1. low quartz (silicon(IV) oxide), N interstitial (N<sub>i</sub>), charge -2, spin 1/2, about C1 symmetry, nucleus: O with 2 Si at 1.60 Å, 2.87 Å from the atom with the most spin: r2SCAN on HSE06 geometries (remark: this charge is never the stable one) nuclear quadrupole coupling constant of ¹⁷O -5.49 MHz, Voronoi spin population of the atom 0.009 electrons
2. cuprite dicopper oxide, W at the Cu position (W<sub>Cu</sub>): r2SCAN with HSE06 band edges (remark: a charge may not be stable; such peaks were too low in GaN) free-to-bound emission peak (radiative hole capture, initial q = 0) 0.99 eV
3. gallium mononitride (GaN), N self-interstitial (N<sub>i</sub>), net spin moment: 2 μB for charge +1, 1 μB for charge 0: DFT (r2SCAN) (remark: this method missed its lab check) transition level ε(+1/0) measured from the VBM 1.49 eV, donor ionization energy (+1/0) 0.88 eV
4. V_O in amorphous In-Ga-Zn-O (In:Ga:Zn = 1:1:4 at. ratio), S1 (156-atom structural model): DD-PBE0 + transition-state theory with r2SCAN prefactors (remark: a learned potential made the glass; not checked against measurements) log10 D (cm²/s) at 100 °C, E<sub>F</sub> at the CBM, with trapping in charge state 0 -32.5, log10 D (cm²/s) at 200 °C, E<sub>F</sub> at the CBM, with trapping in charge state 0 -25.7, log10 D (cm²/s) at 300 °C, E<sub>F</sub> at the CBM, with trapping in charge state 0 -21.2, log10 D (cm²/s) at 400 °C, E<sub>F</sub> at the CBM, with trapping in charge state 0 -18.1
5. bixbyite indium sesquioxide, H–O defect pair (H<sub>i</sub>–O<sub>i</sub>), charge -1, C3 symmetry, atom: the defect's O, with 1 H, 3 In and 3 O as neighbours: DFT (r2SCAN) largest wavenumber from the one-atom partial Hessian (rest of the lattice frozen) 915 1/cm, Einstein wavenumber along the intermediate principal axis (all other atoms fixed) 543 1/cm, single-atom vibrational frequency in the softest direction with all other atoms frozen 542 1/cm
6. non-crystalline In–Ga–Zn oxide with [In]:[Ga]:[Zn] = 4:2:3, O atom (bonded to 3 In and 1 Zn; 2.64 Å from the defect) at an O vacancy holding one H (charge -1; as H on metal; the missing O was bonded to 3 In; nearest metals In at 1.7 Å, In at 2.1 Å, In at 2.3 Å, Ga at 3.0 Å and Zn at 3.1 Å): LAK on r2SCAN geometries (remark: such values missed their lab check; a learned potential made the glass; it may ionize in a larger cell; metals trap two of the electrons, and in HSE06 such forms are almost never as stable as charge +1) nuclear quadrupole coupling constant C_Q of ¹⁷O -1.96 MHz
7. copper (Cu) in Fm-3m, W-P complex formed by replacing two Cu atoms with one W and one P, supercell, N<sub>sites</sub> = 108: RPBE on rescaled r2SCAN geometries (remark: the same calculation in r2SCAN missed its lab check on indium's pairs in Cu and Ag) E<sub>b</sub> of the most stable configuration found (E<sub>b</sub> > 0 for attraction) 0.412 eV
8. gaseous IrH2F, name: fluorodihydridoiridium: r2SCAN-D4//ωB97X-D3(BJ) singlet–triplet electronic energy gap (E<sub>T</sub> − E<sub>S</sub>) 0.25 eV
9. gaseous BEtCl2, name: dichloro(ethyl)borane: ωB97M-V//ωB97X-D3(BJ) (remark: not checked against measurements; the ion is at best metastable) adiabatic electron affinity (AEA) -0.04 eV, negative-ion vertical detachment energy 1.06 eV
10. elementary step Ru(cyclo[C(CHCH<sub>3</sub>)CHCHCHCHCH])(CHD)* → Ru(CHD)* + cyclo[C(CHCH<sub>3</sub>)CHCHCHCHCH]* over Ru(0001), chd: 1,3-cyclohexadiene: optB88-vdW//rev-vdW-DF2 (remark: the same calculation in rev-vdW-DF2 missed its lab check; close to its periodic image, so may depend on the cell's size; the barrier may be far too high, as the path may not begin at the reactant's lowest pose; no saddle, as the path falls straight to the products) top of the proposed energy profile, referenced to the adsorbed reactant 0.31 eV
11. SiH4 adsorbed on AlN(10-10), with one OH on each top Al and one H on each top N, coverage 1.08 per nm², intact: r2SCAN+rVV10 (remark: the surface is metastable, as it has a lower form) Bader charge on the adsorbate (net, positive for electron loss) 0.01 e, vacuum level shift ΔE<sub>vac</sub> due to adsorption 0.03 eV
12. isolated neutral Sn–Sb atom pair, lowest-lying state found, measured from the free-atom dissociation limit: scalar-relativistic PBE0 (remark: not checked against measurements) interaction energy at a separation of 0.8 Å 727.3 eV, interaction energy at a separation of 0.9 Å 465.0 eV, interaction energy at a separation of 1 Å 294.8 eV, interaction energy at a separation of 1.1 Å 187.3 eV, interaction energy at a separation of 1.2 Å 120.1 eV, interaction energy at a separation of 1.3 Å 77.91 eV
13. otherwise H-covered 4H-SiC(000-1), reaction H(g) + CH3* → CH4(g) (abstraction by a radical) at a surface C atom, a neighbouring C bears H, 0.98 nm² cell: HSE06-D3(BJ)//r2SCAN+rVV10 with a ωB97M-V cluster correction (remark: r2SCAN+rVV10 missed its lab check on barriers) activation energy from the adsorbed state 1.28 eV, energy of the activated complex with the isolated reactants taken as zero 1.31 eV, reverse barrier height measured from the adsorbed product state 2.34 eV, overall activation energy (maximum energy increase from any state to any later state, including desorption) 1.31 eV
14. amorphous Al<sub>2</sub>O<sub>3</sub> with 7.2 OH/nm², reaction GeH4 → GeH3* + H*, supercell area 1.11 nm², p<sub>gas</sub> = 10 Pa: transition-state theory on HSE06-D3(BJ)//r2SCAN+rVV10 (remark: r2SCAN+rVV10 missed its lab check on sticking probabilities; includes a surface proton's move; one patch of a glass that a learned potential made; the product can fall back, so it assumes a further step that takes 1 s; the slab has a lower form; with estimated vibrations) common logarithm of the net per-site reaction rate in s⁻¹ at 150 °C, competition from other reactions ignored -20.8, common logarithm of the net per-site reaction rate in s⁻¹ at 250 °C, competition from other reactions ignored -19.0, common logarithm of the net per-site reaction rate in s⁻¹ at 350 °C, competition from other reactions ignored -17.8, common logarithm of the net per-site reaction rate in s⁻¹ at 450 °C, competition from other reactions ignored -16.9
15. first transition state in the aqueous cleavage of the Si-O bond of Si(OH)3-OPO(OH)2 (a cluster model of phosphosilicate glass) by OH⁻, 3 further explicit waters, etchant at 1 mol/L, associative path; at this point: Si-O forms and H transfer: ωB97M-V/SMD//B3LYP-D4 WBI of the Si–O bond to the leaving group 0.59, intrinsic atomic orbital partial charge on the central silicon atom 1.88 e, intrinsic atomic orbital (IAO) charge of the departing oxygen -0.99 e, WBI(Si–O, forming) 0.46
16. non-crystalline In–Ga–Zn oxide with [In]:[Ga]:[Zn] = 3:2:1, O atom (neighbours Ga at 1.80 Å (which has 3 O), Ga at 1.88 Å (5 O), Zn at 2.05 Å (4 O); 1.83 Å from the defect) at an O vacancy (charge +1; the missing O was bonded to 1 In, 1 Ga and 1 Zn; nearest metals Zn at 2.1 Å, In at 2.4 Å, Ga at 2.4 Å, Ga at 2.6 Å and Zn at 3.2 Å): LAK on r2SCAN geometries (remark: not checked against measurements; a learned potential made the glass; this form is never the stable one in HSE06) isotropic hyperfine interaction constant of the ¹⁷O nucleus -42.1 MHz, ¹⁷O hyperfine principal value (smallest in magnitude) -29.4 MHz, principal ¹⁷O hyperfine coupling constant of intermediate magnitude -29.5 MHz, largest-magnitude principal value of the ¹⁷O hyperfine tensor -67.4 MHz
17. gaseous Hf(OiPr), name: isopropoxohafnium: binary-encounter-Bethe (BEB) theory on Hartree-Fock orbitals with an ωB97M-V threshold (remark: not checked against measurements; its ionization threshold is unsure; Hartree-Fock's electronic state may differ from DFT's) total electron-impact ionization cross section at the peak 15.2 Å², incident electron energy at maximum ionization cross section 66 eV
18. H interstitial in amorphous In-Ga-Zn-O (In:Ga:Zn = 2:2:1), S8 (168-atom structural model): HISS + transition-state theory with r2SCAN prefactors (remark: a learned potential made the glass; the activation energy is too high, to judge by measurements) common logarithm of the defect's diffusion coefficient in cm² s⁻¹, charge state +1, 100 °C -18.9, common logarithm of the defect's diffusion coefficient in cm² s⁻¹, charge state +1, 200 °C -15.1, common logarithm of the defect's diffusion coefficient in cm² s⁻¹, charge state +1, 300 °C -12.5, common logarithm of the defect's diffusion coefficient in cm² s⁻¹, charge state +1, 400 °C -10.8
19. wolfram (W) in Im-3m, under (123)[-1-11] shear, all other stress components relaxed: DFT (r2SCAN) min. phonon freq. (17.5% shear strain, small-supercell q-points, excl. Γ acoustic modes, imaginary if < 0) 2.52 THz
20. (213) twin boundary in θ-CuAl2: DFT (r2SCAN) (remark: may include another fault beside the boundary) minimum Al-Al internuclear distance 2.67 Å, nearest-neighbour Al–Cu spacing (minimum) 2.44 Å, minimum Cu-Cu internuclear distance 2.33 Å
21. Ru adatom on a free-standing 1T-SnS<sub>2</sub> monolayer containing a single top-layer S vacancy: RPBE on r2SCAN+rVV10 geometries (remark: the same calculation in r2SCAN+rVV10 missed its lab check) E<sub>ads</sub> at the most favorable site, referenced to the isolated atom, positive for binding 6.30 eV, E<sub>TS</sub> − E<sub>free</sub> atom for penetration through the sheet -3.29 eV, ΔE<sub>min</sub> (ref. adatom on pristine sheet) -1.86 eV, energy at the top of the pass-through path measured from the adatom state on the pristine monolayer 1.15 eV
22. amorphous In-Ga-Zn oxide (In:Ga:Zn = 2:3:1), O atom (bonded to 1 In and 2 Ga at 1.84 to 2.18 Å) (the lower in coupling of 2 such), defect-free, quenched sample 2: r2SCAN with semicore states (remark: such values missed their lab check; a learned potential made the glass) nuclear quadrupole coupling constant C_Q of ¹⁷O 5.12 MHz
23. amorphous In-Ga-Zn oxide (In:Ga:Zn = 10:1:1), In atom (bonded to 5 O; 2.59 Å from the defect) at an O vacancy (charge +2; the missing O was bonded to 4 In; nearest metals In at 2.1 Å, In at 2.4 Å, In at 2.6 Å, In at 2.6 Å and Zn at 3.4 Å): DFT (r2SCAN) (remark: such values missed their lab check, which had only other elements; a learned potential made the glass) C_Q (e²qQ/h) of ¹¹⁵In -378 MHz, quadrupole asymmetry parameter η 0.22
24. InP(110) (initially clean) + 8.2 HCl(ads) per nm², removal of one surface atom as InCl3(g), 1.47 nm^2 surface supercell: RPBE//r2SCAN+rVV10 (remark: not checked against measurements; a rebuilt layer, which a real surface needn't reach; an upper bound) removal energy at the easiest site found, with any ligands taken from the surface 0.72 eV
25. polar orthorhombic (Pca21) Hf<sub>0.5</sub>Zr<sub>0.5</sub>O<sub>2</sub> with Al on 6.25% of the cation sites and compensating vacancies on 1.56% of the O sites, single-domain (001) epitaxial film at -2% in-plane biaxial strain, single Hf<sub>15</sub>Zr<sub>15</sub>Al<sub>2</sub>O<sub>63</sub> SQS, 1 ∥ long axis, 3 ∥ polarization defined relative to the fluorite phase: DFT (r2SCAN) (remark: not checked against measurements) elastic stiffness constant C<sub>11</sub> 390 GPa, elastic stiffness constant C<sub>22</sub> 408 GPa, elastic stiffness constant C<sub>33</sub> 425 GPa, elastic stiffness constant C<sub>23</sub> 151 GPa, elastic stiffness constant C<sub>13</sub> 112 GPa, elastic stiffness constant C<sub>12</sub> 176 GPa
26. amorphous indium gallium oxide with an atomic In:Ga ratio of 1:1, O atom (bonded to 3 Ga; 2.64 Å from the defect) at interstitial H (charge +1; as a hydroxyl; nearest metals Ga at 2.5 Å, Ga at 2.7 Å, In at 2.7 Å, In at 2.7 Å and Ga at 2.8 Å): DFT (r2SCAN) (remark: not checked against measurements; a learned potential made the glass; without the cell's charged background, about 0.2 eV higher per unit of positive charge; with the core hole its sign may differ) initial-state contribution to the O 1s binding energy shift from the average over O atoms in the defect-free film 0.47 eV, O 1s BE shift (initial state only, same atom, defective minus pristine) 0.10 eV
27. unimolecular gas-phase decomposition of Ti(NH<sub>2</sub>) to Ti + NH<sub>2</sub>: CCSD(T)//ωB97X-D3(BJ) (remark: not checked against measurements; a ground state's spin is unsure) bond dissociation energy D_0 3.26 eV
28. clean Si(001)-(2×1) with one P substituted at the closest like top-layer site that is not bonded to the reaction site, reaction SiH3CH3(g) → SiH2CH3* + H* (dissociative adsorption) at the two atoms of one dimer (bare Si and bare Si), periodic surface cell, 2.36 nm²: transition-state theory on r2SCAN+rVV10 (remark: this method missed its lab check on barriers) log10 of the surface reaction rate constant in s⁻¹, starting from the adsorbed state, at 800 °C 10.6, log10 of the surface reaction rate constant in s⁻¹, starting from the adsorbed state, at 1000 °C 10.8
29. HiPr-amd adsorbed on Si-terminated CoSi2(111), HiPr-amd: N,N'-diisopropylacetamidine: RPBE//rev-vdW-DF2 (remark: the same calculation in rev-vdW-DF2 missed its lab check) surface binding energy of the adsorbate, E<sub>b</sub> (negative if bound) -0.07 eV, reaction energy to form it from the gases CH<sub>4</sub>, NH<sub>3</sub> and H<sub>2</sub> 8.18 eV
30. isolated neutral Zr–Au atom pair, CM-frame energies, classical scattering off the repulsive wall of the lowest electronic state found: scalar-relativistic LDA (remark: not checked against measurements) diffusion cross section at 100 eV 5.09 Å², diffusion cross section at 300 eV 3.38 Å², diffusion cross section at 1000 eV 1.99 Å², diffusion cross section at 3000 eV 1.10 Å²
31. adsorbed OH on Mo(110) with preadsorbed O at 6.2 atoms/nm², cell cross-section 1.12 nm^2: rev-vdW-DF2 Bader charge on the adsorbate (net) -0.59 e, work function change upon adsorption, ΔΦ -0.40 eV, highest harmonic wavenumber of the adsorbate 3611 1/cm
32. abstraction reaction SiH<sub>2</sub>I<sub>2</sub> + H → SiH<sub>2</sub>I + HI in the gas phase: transition-state theory with Eckart tunneling on ωB97M-V//ωB97X-D3(BJ) log10 of the per-collision reaction probability at 100 °C in the high-pressure limit -5.4, log10 of the per-collision reaction probability at 200 °C in the high-pressure limit -4.6, log10 of the per-collision reaction probability at 300 °C in the high-pressure limit -4.1, log10 of the per-collision reaction probability at 400 °C in the high-pressure limit -3.7